Simulation summary

alpha-GaN, V(Ga)-Sc(Ga), charge 0, spin 3/2, about Cs symmetry, nucleus: N with 3 Ga at 1.94 to 1.95 Å, 3.61 Å from the atom with the most spin / HSE06 / p contribution to the site's PAW-sphere spin magnetisation: 0.523 electrons
monoclinic ZrO2 (P21/c), Mg on Zr's site next to Y on Zr's site, charge 0, spin 1/2, about C1 symmetry, nucleus: O with 3 Zr at 2.07 to 2.14 Å, 2.6 Å from the atom with the most spin / HSE06 / p contribution to the site's PAW-sphere spin magnetisation: 0.032 electrons
alpha-Al2O3 (R-3c), Mo(Al) defect, charge +2, spin 1/2, about C1 symmetry, nucleus: O with 3 Al at 1.89 to 2.05 Å and 1 Mo at 1.93 Å, 1.93 Å from the atom with the most spin / HSE06 / p contribution to the site's PAW-sphere spin magnetisation: 0.039 electrons
hafnon (HfSiO4), Ti(Hf)-N(O), charge 0, spin 1/2, about Cs symmetry, nucleus: O with 1 Si at 1.64 Å, 1 Ti at 2.02 Å and 1 Hf at 2.30 Å, 2.91 Å from the atom with the most spin, mean of 2 alike / HSE06 / p contribution to the site's PAW-sphere spin magnetisation: 0.012 electrons
sinoite (Si2N2O), Mn(Si) defect, charge -2, spin 5/2, about C1 symmetry, nucleus: O with 1 Si at 1.56 Å and 1 Mn at 1.92 Å, 1.92 Å from the atom with the most spin / HSE06 / p contribution to the site's PAW-sphere spin magnetisation: 0.038 electrons
m-HfO2, N(i)-Ti(Hf), charge 0, spin 1/2, about C1 symmetry, nucleus: O with 3 Hf at 2.05 to 2.09 Å, 3.17 Å from the atom with the most spin / HSE06 (remark: this charge is never the stable one) / p contribution to the site's PAW-sphere spin magnetisation: 0.022 electrons
monoclinic Ga2O3, Ga(i)-Mg(Ga), charge +1, spin 1/2, on the Ga site with 6 O at a mean 2.00 Å, about C1 symmetry, nucleus: O with 4 Ga at 1.90 to 2.11 Å, 1.91 Å from the atom with the most spin / HSE06 (remark: this charge is never the stable one) / p contribution to the site's PAW-sphere spin magnetisation: 0.046 electrons
cubic MgO (Fm-3m), N(O)-Li(Mg), charge +1, spin 1/2, about C1 symmetry, nucleus: O with 1 N at 1.44 Å, 1 Li at 1.92 Å and 3 Mg at 1.99 to 2.28 Å, 1.44 Å from the atom with the most spin / HSE06 (remark: this charge is never the stable one) / p contribution to the site's PAW-sphere spin magnetisation: 0.109 electrons
HfZrO4 (Pc), H(i)-Al(Hf), polar orthorhombic phase, Hf and Zr in alternate (001) planes, charge +1, spin 1/2, about C1 symmetry, nucleus: O with 1 H at 0.98 Å, 1 Al at 1.94 Å, 1 Zr at 2.43 Å and 1 Hf at 2.59 Å, 2.48 Å from the atom with the most spin / HSE06 (remark: a lower, rearranged state exists) / p contribution to the site's PAW-sphere spin magnetisation: 0.056 electrons
wurtzite AlN (P63mc), Be on Al's site next to Mg on Al's site, charge 0, spin 1, about C1 symmetry, nucleus: N with 3 Al at 1.88 to 1.89 Å, with the most spin / HSE06 / p contribution to the site's PAW-sphere spin magnetisation: 0.490 electrons
BN (F-43m), Be on B's site next to Be on B's site, charge -1, spin 1/2, about C2v symmetry, nucleus: Be with 4 N at 1.63 to 1.69 Å, part of the defect, 1.69 Å from the atom with the most spin, mean of 2 alike / HSE06 / p contribution to the site's PAW-sphere spin magnetisation: 0.021 electrons
hexagonal La2O3, V(O)-Ge(La), charge 0, spin 1/2, on the O site with 4 La at a mean 2.39 Å, about Cs symmetry, nucleus: O with 5 La at 2.40 to 2.85 Å, 3.19 Å from the atom with the most spin / HSE06 (remark: this charge is never the stable one) / p contribution to the site's PAW-sphere spin magnetisation: 0.016 electrons
cubic Y2O3 (Ia-3), interstitial O next to interstitial O, charge +1, spin 1/2, about C1 symmetry, nucleus: O with 4 Y at 2.27 to 2.32 Å, 2.68 Å from the atom with the most spin / HSE06 / p contribution to the site's PAW-sphere spin magnetisation: 0.024 electrons
quartz (SiO2) (P3_221), Cu(i)-Sn(Si), charge 0, spin 1/2, about C1 symmetry, nucleus: O with 1 Si at 1.61 Å, 1 Cu at 2.05 Å and 1 Sn at 2.11 Å, 2.11 Å from the atom with the most spin / HSE06 (remark: this charge is never the stable one) / p contribution to the site's PAW-sphere spin magnetisation: 0.119 electrons
rutile GeO2 (P42/mnm), As on Ge's site next to N on O's site, charge +1, spin 1/2, about Cs symmetry, nucleus: N with 1 As at 1.88 Å and 2 Ge at 1.93 to 1.97 Å, part of the defect and with the most spin / HSE06 / p contribution to the site's PAW-sphere spin magnetisation: 0.590 electrons
zinc-blende GaP, O(P)-N(P), charge 0, spin 1/2, about Cs symmetry, nucleus: O with 3 Ga at 1.98 to 2.00 Å, part of the defect, 3.08 Å from the atom with the most spin / HSE06 / p contribution to the site's PAW-sphere spin magnetisation: 0.026 electrons